Computed values

With r2SCAN meta-GGA, we obtain for ScFe4Ge2 (scandium iron germanide) (No. 136) an enthalpy of formation of -0.23 eV/atom. With r2SCAN+rVV10, we obtain for TlAg3MnSe4 (P-43m) a mean Tl Bader volume of 33.4 Å³, a mean Ag Bader volume of 23.7 Å³, a mean Mn Bader volume of 12.6 Å³ and a mean Se Bader volume of 31.6 Å³. With r2SCAN meta-GGA, we obtain for Sr2PtCu3Ge4 (strontium platinum copper germanide) (No. 115) a wavelength of the reflectance dip of 440 nm and a reflectivity at the bottom of the spectral dip of 30 %. With r2SCAN meta-GGA, we obtain for BaMgIn2Ga2 (P-3m1) an imaginary dielectric function ε_2 (interband only) at 0.5 eV of 45, an imaginary dielectric function ε_2 (interband only) at 0.75 eV of 35, an imaginary dielectric function ε_2 (interband only) at 1 eV of 34, an imaginary dielectric function ε_2 (interband only) at 1.25 eV of 29, an imaginary dielectric function ε_2 (interband only) at 1.5 eV of 28 and an imaginary dielectric function ε_2 (interband only) at 2 eV of 22. With r2SCAN+rVV10, we obtain for K5OBrCl2 (Immm) a mean Bader effective charge Q_B of K of 0.82 e, a mean Bader effective charge Q_B of O of -1.51 e, a mean Bader effective charge Q_B of Br of -0.86 e and a mean Bader effective charge Q_B of Cl of -0.86 e. Calculations on Ra5SrS6 (radium strontium sulfide) (No. 12) with r2SCAN+rVV10 yield a mean atomic volume of 34.2 A^3/atom. With r2SCAN+rVV10, we obtain for YHBr2 (R3m) a minimum Y–H interatomic distance of 2.20 Å and a minimum Y–Br interatomic distance of 2.92 Å. With r2SCAN meta-GGA, we obtain for Pd6Ag2Au intermetallic (No. 69) a Fermi-level DOS projected onto Pd 4d orbitals (per eV per Pd atom) of 1.21, a Fermi-level DOS projected onto Ag 4d orbitals (per eV per Ag atom) of 0.097 and a Fermi-level DOS projected onto Au 5d orbitals (per eV per Au atom) of 0.33. Calculations on LaNi5Cu7 (Imm2) with r2SCAN meta-GGA yield an imaginary dielectric function ε_2 (interband only) at 0.5 eV of 97, an imaginary dielectric function ε_2 (interband only) at 0.75 eV of 60, an imaginary dielectric function ε_2 (interband only) at 1 eV of 40, an imaginary dielectric function ε_2 (interband only) at 1.25 eV of 29, an imaginary dielectric function ε_2 (interband only) at 1.5 eV of 24 and an imaginary dielectric function ε_2 (interband only) at 2 eV of 19. With r2SCAN meta-GGA, we obtain for SrCaMgSi2O7 (No. 4) a mean atomic volume of 13.3 A^3/atom. Calculations on VRuIrZn (F-43m) with r2SCAN meta-GGA yield a spectral reflectance R(λ) at 450 nm of 69 %, a spectral reflectance R(λ) at 550 nm of 66 %, a spectral reflectance R(λ) at 633 nm of 65 % and a spectral reflectance R(λ) at 650 nm of 65 %. With r2SCAN+U, we obtain for Ba3CeNp2O9 (P-3m1) a magnetization M of 0.00 μB per atom. Calculations on RbSb2Te4 (No. 2) with r2SCAN+rVV10 yield a minimum Sb–Te interatomic distance of 2.81 Å, a shortest Te–Te bond length of 2.82 Å and a minimum Rb–Te interatomic distance of 3.64 Å. With r2SCAN meta-GGA, we obtain for Sc7SnS5 (scandium tin sulfide) (No. 63) a Fermi-level DOS projected onto Sc 3d orbitals (per eV per Sc atom) of 1.16, a Fermi-level DOS projected onto Sn 5s orbitals (per eV per Sn atom) of 0.017, a Fermi-level DOS projected onto Sn 5p orbitals (per eV per Sn atom) of 0.28 and a Fermi-level DOS projected onto S 3p orbitals (per eV per S atom) of 0.068. Calculations on Sr4Zn3In intermetallic (No. 25) with r2SCAN meta-GGA yield a spectral reflectance R(λ) at 450 nm of 50 %, a spectral reflectance R(λ) at 550 nm of 47 %, a spectral reflectance R(λ) at 633 nm of 57 % and a spectral reflectance R(λ) at 650 nm of 61 %. With r2SCAN + spin-orbit coupling, we obtain for RbHgIrCl6 (rubidium mercury iridium chloride) (No. 149) a valence-band spin splitting of 150 meV, a magnitude of the conduction-band spin splitting of 7 meV and a conduction-band spin-splitting constant α of 0.15 eV Å. Calculations on Lu7Ni2Te2 (lutetium nickel telluride) (No. 44) with r2SCAN meta-GGA yield a mean Bader effective charge Q_B of Lu of 1.18 e, a mean Bader effective charge Q_B of Ni of -2.52 e and a mean Bader effective charge Q_B of Te of -1.60 e. With r2SCAN+rVV10, we obtain for Ca2YScTe4 (calcium yttrium scandium telluride) (No. 10) a mean Ca Bader volume of 14.5 Å³, a mean Y Bader volume of 16.9 Å³, a mean Sc Bader volume of 13.3 Å³ and a mean Te Bader volume of 43.5 Å³. Calculations on Ag13Ga2 intermetallic (No. 2) with r2SCAN meta-GGA yield a Fermi-level DOS projected onto Ag 4d orbitals (per eV per Ag atom) of 0.044, a Fermi-level DOS projected onto Ga 4s orbitals (per eV per Ga atom) of 0.099 and a Fermi-level DOS projected onto Ga 4p orbitals (per eV per Ga atom) of 0.54. Calculations on C24H10F10Hg (No. 2) with r2SCAN+rVV10 yield a mean Bader effective charge Q_B of Hg of 0.67 e, a mean Bader effective charge Q_B of C of 0.23 e, a mean Bader effective charge Q_B of H of 0.06 e and a mean Bader effective charge Q_B of F of -0.68 e. Calculations on ScRh3P2 (C2/m) with r2SCAN meta-GGA yield a density of states at the Fermi level of 0.28 per eV per atom. Calculations on GeAsP (No. 1) with r2SCAN+rVV10 yield a calculated min. direct gap of 0.82 eV. With r2SCAN meta-GGA, we obtain for Ca8N4S (No. 216) an electron band mass of 1.70 m₀. Calculations on Sr2PdPtBi4 intermetallic (No. 38) with r2SCAN+rVV10 yield a mean Sr Bader volume of 21.8 Å³, a mean Pd Bader volume of 24.2 Å³, a mean Pt Bader volume of 27.9 Å³ and a mean Bi Bader volume of 34.5 Å³.